Calculated properties

Formula  Symmetry  Functional  Volume [A^3/atom]
ordered AlP0.5As0.5  R3m  PET-OMat-S (machine-learned potential)  22